Calculated properties

Formula & Space group & Case & experimental value & Theory & Remark & Conduction-band effective mass [mₑ] \\
\hline
alpha-Si$_{3}$N$_{4}$ & - & (0001)-plane biaxial strain: +1.6% & Si3N4 (amorphous): electron mass 0.5 m_e (film, approximate value) & vdW-DF-cx & - & 0.70 \\
Ti$_{2}$SnO$_{6}$ & C222, #21 & - & - & PBEsol & doubtful & 5.27 \\
NbAlPb$_{2}$O$_{6}$ & Pmm2, #25 & (001)-plane biaxial strain: +0.75% & - & LDA & doubtful & 0.59 \\
Al$_{2}$BiLaO$_{6}$ & P4$_{2}$/mcm, #132 & - & - & r²SCAN & - & 0.48 \\
AlInScN$_{3}$ & Imm2, #44 & - & - & PBE & doubtful & 0.22 \\
ordered Ba$_{0.5}$Sr$_{0.5}$WO$_{4}$ & I$\bar{4}$, #82 & - & - & PBEsol & doubtful & 1.95 \\
TiO$_{2}$ & Fd$\bar{3}$m, #227 & (001)-plane biaxial strain: -1.2% & unstrained TiO2 (anatase, I41/amd): electron mass 1 m_e (smallest effective mass, slightly oxygen-deficient) & GFN1-xTB (tight binding) & - & 1.74 \\
ZrGeO$_{4}$ & Cmmm, #65 & - & - & MS2 & - & 0.35 \\
AlGa$_{2}$In$_{3}$N$_{6}$ & Cm, #8 & - & - & PBEsol & - & 0.10 \\
ordered In$_{0.5}$GaAl$_{0.5}$S$_{3}$ & R3, #146 & - & - & revPBE+D3(BJ) & - & 0.12 \\
Ta$_{2}$SrBa$_{3}$O$_{9}$ & P$\bar{3}$m1, #164 & (11$\bar{2}$0)-plane biaxial strain: -1% & - & PBEsol & - & 0.66 \\
AlScGaInS$_{6}$ & R3, #146 & - & - & PBE & - & 0.40 \\
Zr$_{2}$PbCaO$_{6}$ & P4mm, #99 & - & - & PBEsol & - & 0.49 \\
ZrSnBa$_{2}$O$_{6}$ & P4/mmm, #123 & - & - & PBE & - & 0.28 \\
cubic SnBaO$_{3}$ & - & - & SnBaO3 (cubic perovskite, Pm-3m): electron mass 0.19 m_e (film, 1.6e+19 carriers per cm³, at or below this carrier density) & GLLB-SC & - & 0.23 \\
HfGeSi4N8 & R3m & -3% biaxial strain in the (10-10) plane, other dimensions held & - & r²SCAN & - & 0.40 \\
CaK$_{2}$H$_{2}$Br$_{2}$ & P4/mmm, #123 & - & - & PBE+D3 & - & 0.81 \\
CdPbBr$_{4}$ & - & isolated sheet, in-plane ε$_{xx}$ = ε$_{yy}$ = +1% & - & PBEsol & doubtful: the result may have an error that comes from the set-up or the analysis & 0.43 \\
AlGaInAs$_{3}$ & P1, #1 & - & - & PBEsol & - & 0.04 \\
ordered Li$_{0.5}$K$_{0.5}$TaO$_{3}$ & R3, #146 & - & - & PBE & - & 0.66 \\
BiSbI$_{6}$ & - & isolated sheet, uniaxial Δa/a$_{0}$ = +2%, with a the shortest lattice vector & - & revPBE & - & 0.71 \\
ordered CuAl$_{0.5}$Ga$_{0.5}$O$_{2}$ & P$\bar{3}$m1, #164 & -3% biaxial (0001) strain at constant perpendicular cell length & - & TPSS & - & 0.55 \\
ordered In$_{0.5}$Ga$_{0.5}$S$_{0.5}$Se$_{0.5}$ & - & isolated sheet, in-plane ε$_{xx}$ = ε$_{yy}$ = -1% & - & LDA & - & 0.19 \\
ordered W$_{0.75}$Mo$_{0.25}$S$_{2}$ & P$\bar{6}$m2, #187 & shear strain of +1.5% between the [1$\bar{1}$00] and [0001] directions & - & GFN1-xTB (tight binding) & - & 0.89 \\